First-principles data

Calculations on CsCl-type TlBr in Pm-3m with revTPSS yield a longitudinal acoustic velocity (vL) of 2.28 km s⁻¹, a shear sound velocity of 1.24 km s⁻¹ and a θD of 131 K. Experimentally, it has a longitudinal speed of sound of 2.133 km/s (CsCl type, single crystal, 293 K, Hill average of single-crystal constants, ultrasonic pulse), a transverse speed of sound of 1.096 km/s (CsCl type, single crystal, 298 K, Hill average of single-crystal constants, ultrasonic pulse) and a Debye temperature of 116 K (cubic, single crystal).
With GGA-PBE, we obtain for wurtzite-stannite CdCu2GeS4 in Pmn2_1 a ΔEf of -0.42 eV/atom.